Relaxed structures from a DFT study of the gas-phase abstraction Ti(CH3)Cl3 + NH2 → Ti(CH2)Cl3 + NH3

They can include metastable forms and fragments. Learned potentials proposed many of the starting structures.

The products' complex (1 C, 3 Cl, 5 H, 1 N and 1 Ti atoms, doublet), relaxed in ωB97X-D3(BJ):
11
pbc="F F F"
Ti 0.283 -0.959 -0.066
C -1.415 -0.214 0.745
H 0.702 1.775 0.435
H -2.218 -0.878 1.09
H -1.639 0.853 0.895
Cl 2.122 -0.749 1.173
Cl -0.267 -3.042 0.384
Cl 0.322 -1.031 -2.292
N 0.644 1.249 -0.431
H 1.536 1.339 -0.909
H -0.07 1.658 -1.026

The reactants' complex (1 C, 3 Cl, 5 H, 1 N and 1 Ti atoms, doublet), relaxed in ωB97X-D3(BJ):
11
pbc="F F F"
Ti 0.55 -0.821 -0.443
C -0.77 0.231 1.009
H -1.1 1.273 1.039
H -1.622 -0.454 0.879
H -0.165 -0.022 1.892
Cl 2.722 -0.558 -0.26
Cl 0.209 -2.634 0.817
Cl -0.312 -1.452 -2.361
N 0.262 1.108 -0.844
H -0.554 1.467 -1.329
H 0.778 1.86 -0.399
